- zinc-blende ZnSe (F-43m, no. 216), As atom occupying a Se lattice site: r2SCAN meta-GGA no. of unpaired e⁻ (charge 0) 1, no. of unpaired e⁻ (charge -1) 0.0